Simulation summary

[WC] Cs6Au2IBr3 (space group No. 5) (remark: doubtful: it includes the strain energy of another functional's geometry): energy of mixing from Cs3AuI2 and Cs3AuBr2 in the Immm structure = 2.190 meV/atom